gadolinium palladium oxide (Gd4PdO7) (space group C2/m) | SevenNet-0 (machine-learned potential) (remark: without LO-TO splitting) | top zone-centre optical mode 598 cm⁻¹